DFT results

At the DFT-PBEsol level, Ni substituting for Al (site 1 of 2) in GaAlP2 (space group Cm) (25% Ni) shows an a-axis lattice constant of 12.64 angstrom, a unit-cell edge length b of 3.824 angstrom, a c-axis length of 6.605 angstrom, a mean distance between the dopant and its 4 nearest neighbours of 2.191 angstrom and a volume change per atom of -3.250 %. According to WC, the (11-20) surface of Zn2AsBr (space group R3m) (8.1 Å film) has a conduction band minimum below the vacuum level of 4.0 eV. At the PBE0@PBE level, a freestanding sheet of ZrHf2Se6 (space group C2/m, #12) (2-layer) shows an ionization energy of 6.2 eV. At the B3LYP level, GeC3O8 (space group C2, #5) shows a calculated largest spacing between adjacent energy levels near the Fermi level of 6.556 eV and a calculated energy separation between the highest filled and lowest empty states of 6.556 eV. According to optB88-vdW, the Sb_Si defect (next to 1 Co and 3 Ni) in Ni3CoSi8 (space group Pmmm, #47) (site fraction 1/16) has a density of states within about 0.4 eV of the Fermi energy of 0.270 states/eV per atom. At the HSE06@PBE level, ordered PbS0.8Te0.2 (space group I4/m, #87) shows a calculated minimum direct band gap of 0.547 eV. At the DFT-PBEsol level, Sc substituting for V in Hf2VTiSi4 (space group Pm) (1 in 4) shows an a-axis lattice constant of 5.083 angstrom, a unit-cell edge length b of 3.685 angstrom, a c-axis length of 6.639 angstrom, a mean distance between the dopant and its 7 nearest neighbours of 2.703 angstrom and a volume change per atom of 1.623 %. At the rSCAN level, the (11-20) face of ordered AlAs0.5P0.5 (space group P3m1, #156) (film thickness 3.9 Å) shows a conduction band minimum below the vacuum level of 3.7 eV. At the DFT-PBEsol level, the Sc_Sn defect in ordered Sn0.2Si0.8C (space group P3m1, #156) (site fraction 1/4) shows an a-axis lattice constant of 3.151 angstrom, a c-axis length of 13.22 angstrom, a mean distance between the dopant and its 4 nearest neighbours of 2.114 angstrom and a volume change per atom of -0.631 %. According to DFT-PBEsol, ordered Sn0.25Ge0.75Se0.5S0.5 (space group Pm, #6) has an E_form of -0.3 eV/atom. At the DFT-PBEsol level, the C_Si defect (next to 2 Ni, 4 Pd and 4 Si) in NiPdSi2 (space group Pmm2, #25) (6.25% C doping) shows a density of states within about 0.4 eV of the Fermi energy of 0.294 states/eV per atom. According to PET-MAD-S 1.6 (machine-learned potential), AlGa5P6 (space group Cm, #8) has an E_form of -0.6 eV/atom. At the DFT-PBEsol level, the (110) face of AlGaCu (space group F-43m, #216) (film thickness 6.1 Å) shows a surface formation energy of 1.3 J/m2. According to PET-OMat-S (machine-learned potential), ordered AgAl0.75In0.25Te2 (space group C2, #5) has a Voigt–Reuss–Hill shear modulus of 15.37 GPa, a Young's modulus (Voigt–Reuss–Hill average) of 40.92 GPa, a maximum zone-centre vibrational frequency of the computational cell of 302.4 cm⁻¹, a ΔE_mix vs. I-42d AgInTe2 and I-42d AgAlTe2 of 2.188 meV per atom, a VRH Poisson's ratio of 0.331 and a polycrystalline longitudinal sound velocity of 3.390 km s⁻¹. According to DFT-PBEsol, the neutral V_Na defect in CdNa2Cl4 (space group Pbam, #55) (28-atom host supercell) (remark: doubtful: the moment doesn't fit the electron count, so bands are partly filled on this k-mesh) has a net spin magnetic moment per cell of 0.789 μ_B and a highest spin moment of any atom of 0.056 μ_B. According to DFT-PBEsol, MoWTaP3 (space group P3m1, #156) has a density of states within about 0.4 eV of the Fermi energy of 0.417 states/eV per atom.